Task: estimate the GGA-PBEsol result for nickel platinum aluminum oxide (NiPtAl<sub>2</sub>O<sub>8</sub>) [Pmmm, no. 47] (remark: doubtful: the cell and its end members may not have kept one structure).
Answer: mixing enthalpy with respect to Pmmm PtAlO<sub>4</sub> and Pmmm NiAlO<sub>4</sub> -13.75 meV per atom